{"compound": "SnSiGe2", "space_group": "P3m1", "system": "+3% biaxial strain in the (0001) plane, other dimensions held", "method": "GFN1-xTB (tight binding)", "strain energy [meV per atom]": 18.91, "mean biaxial stress (tension positive) [GPa]": 3.632}
{"compound": "Li₄Cu", "space_group": "I4/mmm", "method": "MACE-MPA-0 (machine-learned potential)", "lowest zone-center optical phonon frequency (negative if imaginary) [1/cm]": 96.72}
{"compound": "Ba₃GaO₄F", "space_group": "I4/mcm", "method": "SevenNet-l3i5 (machine-learned potential)", "G_H [GPa]": 34.86, "Young's modulus (Voigt–Reuss–Hill average) [GPa]": 90.37, "elastic constant C11 [GPa]": 103.3, "elastic constant C12 [GPa]": 57.75, "elastic constant C13 [GPa]": 52.20, "elastic constant C33 [GPa]": 138.2}
{"compound": "Zr₄PdAg₃", "space_group": "P4/mmm", "method": "LDA", "remark": "doubtful: it includes the strain energy of another functional's geometry", "heat of formation [eV/atom]": -0.21}